Simulation summary

BeLiKTe₂ (P3m1, No. 156)
functional: HSE06 hybrid DFT
theoretical minimum vertical band gap: 2.382 eV
harmonic mean of the directional hole effective masses: 0.484 m₀
Hill-averaged shear modulus GH: 14.87 GPa
polycrystalline Young's modulus (Hill): 37.87 GPa
elastic modulus C11: 49.03 GPa
elastic modulus C12: 23.83 GPa

GeSi5 (Imm2), +3% uniaxial strain along [001], other dimensions held
functional: sX-LDA
theoretical minimum vertical band gap: 1.384 eV

GaPtZrLi (F-43m, No. 216), +4.5% equibiaxial strain in (001), other strain components zero
functional: DD-PBE0
theoretical minimum vertical band gap: 1.728 eV

Mg2CdO3 (I4/mmm), on the lattice of Mg2ZnO3
functional: DFT (PBEsol)
theoretical minimum vertical band gap: 3.453 eV

BaLiN (Pnma, No. 62)
functional: HSE12
theoretical minimum vertical band gap: 1.585 eV

Ga₂Al₂SbAs₃ (Pmm2, No. 25), -0.75% (001) biaxial strain
functional: r2SCAN-L
theoretical minimum vertical band gap: 0.892 eV

CdSrRb₂As₂ (P-4m2, No. 115)
functional: HSE06 hybrid DFT
theoretical minimum vertical band gap: 1.200 eV

Sr2PI (P-3m1)
functional: WC
theoretical minimum vertical band gap: 1.532 eV

Mg₃BeTe₄ (I-42m, No. 121)
functional: B3LYP+SOC
theoretical minimum vertical band gap: 3.480 eV

ordered CdS₀.₈Se₀.₂ (R3m, No. 160)
functional: revTPSS
theoretical minimum vertical band gap: 0.889 eV

AlGaIn₃P₅ (Cm, No. 8), P = 4 GPa
functional: DD-RSH-CAM
theoretical minimum vertical band gap: 2.311 eV

Al₄InP₂N₃ (R3m, No. 160)
functional: HISS
theoretical minimum vertical band gap: 0.494 eV